Simulation summary

| formula | space group | functional | minimum pitch between two waveguides at 532 nm [nm] |
|---|---|---|---|
| MgGa2GeN4 | I-42m | MPB, on r2SCAN with the gap of HSE06 | 757 |